First-principles data

Within PW91, bcc Sr is found to have a DOS near EF (about ±0.2 eV) of 1.128 states/eV per atom, an average Fermi velocity of 2.883 10⁵ m/s, a direction-averaged Drude plasma frequency of 2.578 eV and a ρ0λ averaged over transport directions of 30.37 10⁻¹⁶ Ω m².